Formula & Case & Method & Remark & Result \\
\hline
wurtzite Al0.67Sc0.33N with 16.7% B on the cation sublattice & (0001)-oriented film at -1% biaxial strain, single Al24Sc16B8N48 special quasirandom structure, monodomain & r²SCAN+rVV10 & not checked against measurements & piezoelectric constant e33 2.13 C/m²; piezoelectric constant e31 -0.69 C/m²; piezoelectric constant e15 -0.26 C/m²; piezoelectric constant e31,f of a clamped film -1.88 C/m² \\
wurtzite AlN co-doped with Ca (4.17% of cation sites) and V (2.08% of cation sites) & fully relaxed, single Al45Ca2VN48 SQS, single domain & DFT-LDA & not checked against measurements & piezoelectric constant e33 1.69 C/m²; piezoelectric constant e31 -0.64 C/m²; piezoelectric constant e15 -0.36 C/m²; piezoelectric constant e31,f of a clamped film -1.25 C/m² \\
La,Ta-codoped polar orthorhombic Hf0.5Zr0.5O2 (Pca2₁) with 6.25% La and 6.25% Ta on the cation sites & stress-free, one Hf14Zr14La2Ta2O64 SQS, monodomain, 1 = long axis, 3 = polarization direction with fluorite as the nonpolar reference & DFT (PBEsol) & not checked against measurements & piezoelectric constant e33 -1.59 C/m²; piezoelectric constant e31 -1.76 C/m²; piezoelectric constant e32 -1.54 C/m²; piezoelectric constant e15 -0.26 C/m²; piezoelectric constant e24 0.75 C/m² \\
wurtzite AlN with Sc on 33.3% of the cation sites, with the dopants filling whole columns along c & stress-free, Al32Sc16N48 cell, single domain & DFT (PBEsol) & - & piezoelectric constant e33 2.53 C/m²; piezoelectric constant e31 -0.76 C/m²; piezoelectric constant e15 -0.27 C/m²; piezoelectric constant e31,f of a clamped film -2.39 C/m² \\
wz-Al0.75Sc0.25N with Hf and compensating vacancies on 6.25% and 2.08% of the cation lattice sites, respectively & (0001)-oriented film at -1% biaxial strain, single Al32Sc12Hf3N48 special quasirandom structure, monodomain & DFT-LDA & not checked against measurements & piezoelectric constant e33 2.78 C/m²; piezoelectric constant e31 -0.76 C/m²; piezoelectric constant e15 -0.30 C/m²; piezoelectric constant e31,f of a clamped film -2.50 C/m² \\
polar orthorhombic (Pca21) Hf0.5Zr0.5O2 with Ba on 3.12% of the cation sites and compensating vacancies on 1.56% of the O sites & (001) film at +3% biaxial strain, one quasi-random Zr16Hf15BaO63 cell, single domain, axis 1 the long one and 3 along the polarization as counted from fluorite & DFT-LDA & not checked against measurements & piezoelectric constant e33 -2.46 C/m²; piezoelectric constant e31 -3.22 C/m²; piezoelectric constant e32 -2.29 C/m²; piezoelectric constant e15 -0.67 C/m²; piezoelectric constant e24 0.36 C/m² \\
wurtzite Ga0.75Sc0.25N with 12.5% In on the cation sublattice & fully relaxed, single Ga30Sc12In6N48 SQS, single domain & r²SCAN+rVV10 & not checked against measurements & piezoelectric constant e33 1.53 C/m²; piezoelectric constant e31 -0.54 C/m²; piezoelectric constant e15 -0.29 C/m²; piezoelectric constant e31,f of a clamped film -1.26 C/m² \\
wurtzite GaN with Mg on 8.33% of the cation sites and Ti on 8.33% of the cation sites & (0001) film at +2% biaxial strain, one quasi-random Ga40Mg4Ti4N48 cell, single domain & r²SCAN+rVV10 & not checked against measurements & piezoelectric constant e33 1.35 C/m²; piezoelectric constant e31 -0.24 C/m²; piezoelectric constant e15 -0.16 C/m²; piezoelectric constant e31,f of a clamped film -0.68 C/m² \\
orthorhombic Pca2_1 ZrO2 with Gd and Ga on 3.12% and 3.12% of the cation sites and compensating V_O on 1.56% of the O sites & stress-free, one Zr30GdGaO63 SQS, monodomain, 1 = long axis, 3 = polarization direction with fluorite as the nonpolar reference & r²SCAN+rVV10 & not checked against measurements & piezoelectric constant e33 -1.35 C/m²; piezoelectric constant e31 -1.01 C/m²; piezoelectric constant e32 -1.70 C/m²; piezoelectric constant e15 -0.08 C/m²; piezoelectric constant e24 0.85 C/m² \\
Si,Sn-codoped polar orthorhombic HfO2 (Pca2₁) with 3.12% Si and 3.12% Sn on the cation sites & stress-free, one Hf30SiSnO64 SQS, monodomain, 1 = long axis, 3 = polarization direction with fluorite as the nonpolar reference & r²SCAN+rVV10 & not checked against measurements & piezoelectric constant e33 -1.74 C/m²; piezoelectric constant e31 -2.41 C/m²; piezoelectric constant e32 -1.65 C/m²; piezoelectric constant e15 -0.47 C/m²; piezoelectric constant e24 0.91 C/m² \\
wurtzite GaN with 41.7% In on the cation sublattice & fully relaxed, single Ga28In20N48 SQS, single domain & DFT-LDA & not checked against measurements & piezoelectric constant e33 1.01 C/m²; piezoelectric constant e31 -0.54 C/m²; piezoelectric constant e15 -0.38 C/m²; piezoelectric constant e31,f of a clamped film -0.86 C/m² \\
wurtzite AlN with 50% Sc on the cation sublattice & (0001)-oriented film at +2% biaxial strain, single Al24Sc24N48 special quasirandom structure, monodomain & r²SCAN+rVV10 & not checked against measurements & piezoelectric constant e33 5.03 C/m²; piezoelectric constant e31 -0.97 C/m²; piezoelectric constant e15 -0.03 C/m²; piezoelectric constant e31,f of a clamped film -8.16 C/m² \\
ZrO2 (polar orthorhombic Pca2₁) doped with Gd on 6.25% of the cation sublattice and charge-balanced by vacancies on 1.56% of O sites & stress-free, one Zr30Gd2O63 SQS, monodomain, 1 = long axis, 3 = polarization direction with fluorite as the nonpolar reference & r²SCAN+rVV10 & not checked against measurements & piezoelectric constant e33 -1.22 C/m²; piezoelectric constant e31 -0.73 C/m²; piezoelectric constant e32 -1.68 C/m²; piezoelectric constant e15 -0.03 C/m²; piezoelectric constant e24 0.84 C/m² \\
wurtzite AlN with Ca on 16.7% of the cation sites and Zr on 16.7% of the cation sites & (0001) film at +2% biaxial strain, one quasi-random Al32Ca8Zr8N48 cell, single domain & DFT (PBEsol) & not checked against measurements & piezoelectric constant e33 2.46 C/m²; piezoelectric constant e31 -0.58 C/m²; piezoelectric constant e15 -0.20 C/m²; piezoelectric constant e31,f of a clamped film -2.20 C/m² \\
wurtzite AlN with 33.3% In on the cation sublattice & (0001)-oriented film at +2% biaxial strain, single Al32In16N48 special quasirandom structure, monodomain & DFT (PBEsol) & not checked against measurements & piezoelectric constant e33 1.66 C/m²; piezoelectric constant e31 -0.49 C/m²; piezoelectric constant e15 -0.28 C/m²; piezoelectric constant e31,f of a clamped film -1.08 C/m² \\
wurtzite Al0.67Sc0.33N with Be on 8.33% of the cation sites and O on 8.33% of the anion sites & stress-free, one quasi-random Al28Sc16Be4N44O4 cell, single domain & DFT-LDA & not checked against measurements; functionals disagree widely & piezoelectric constant e33 3.91 C/m² \\